Simulation summary

1. Ca5Ge3O11 [P-1], evaluated at temperature T = 300 K: r²SCAN third-order anharmonic force in classically sampled thermal configurations as a percent of the harmonic force 16, four-phonon share of heat-carrying phonon scattering in per cent 15, percentage of κ_lat carried by phonon coherences 34